## AgCdHgAlS4 (space group Ama2)
DFT-HSE06 results
calculated band gap: 1.79 eV

## TiCo2Al2, (100) film, about 11 Å thick
EV93 results
calculated band gap: 0.00 eV

## BaIrIn2 (001) surface (space group Cmcm), 12.1 Å film
DFT-r2SCAN results
calculated band gap: 0.00 eV

## Ga5ScN6 (space group C2/m)
M05 results
calculated band gap: 3.73 eV

## Mo3S2Se3Te (space group Cm)
HISS results
calculated band gap: 1.36 eV

## Mg5Pt2 (space group C2/c)
DFT-HSE06 results
calculated band gap: 0.00 eV

## Ti5WRu6 (space group Immm), (001) surface, 19.4 Å film
DFT-HSE06 results
calculated band gap: 0.00 eV

## Mg2Zn3S5 (space group Imm2)
rMS-RPBEl results
calculated band gap: 2.95 eV

## V4W4Sn (space group Imm2)
MS0 results
calculated band gap: 0.00 eV

## CaAg2Al2 (space group P4/nmm)
DFT-HSE06 results
calculated band gap: 0.00 eV

## Pb2CdSSe2 (100) surface (space group Imm2), 10.3 Å film
HSE12s results
calculated band gap: 0.00 eV

## La2SnO5 (010) surface (space group Pbam), 9.7 Å film
PBEsol+D3 results
calculated band gap: 2.12 eV

## HfSbS4 (space group C2/m)
HSE06+D3(BJ) results
calculated band gap: 0.00 eV

## TaVFe (space group Imma)
HISS results
remark: doubtful: it relaxed to a cell whose proportions differ from the given one's by over 8%
calculated band gap: 0.00 eV

## Mg5Ag6Cd (space group C2/m)
SG4 results
calculated band gap: 0.00 eV

## BaCuAs (110) surface (space group I41md), 9.4 Å film
rev-vdW-DF2 results
calculated band gap: 0.42 eV

## Cs4Ca2Cl4IBr3 (space group Amm2)
DFT-HSE06 results
calculated band gap: 5.46 eV

## Ir4CuGa3 (100) surface (space group I4/mmm), 6.4 Å film
DFT-r2SCAN results
calculated band gap: 0.00 eV

## Gd2AgZn (110) surface (space group P4/mmm), 10.1 Å film
DFT-HSE06 results
calculated band gap: 0.00 eV

## RbGaSbH (11-20) surface (space group P3m1), 10.9 Å film
DFT-HSE06 results
calculated band gap: 1.99 eV

## Bi4S2TeSeCl4 (space group Cm)
r2SCAN+D3(BJ) results
calculated band gap: 1.44 eV

## La6CSb2 (space group Fm-3m), (111) surface, 5.8 Å film
DFT-r2SCAN results
calculated band gap: 0.00 eV

## NbW, (111) film, about 7 Å thick, with V for the outermost Nb
DFT-HSE06 results
calculated band gap: 0.00 eV

## Ir4PtAl5 (110) surface (space group P4/mmm), 8.3 Å film
r2SCAN+SOC results
calculated band gap: 0.00 eV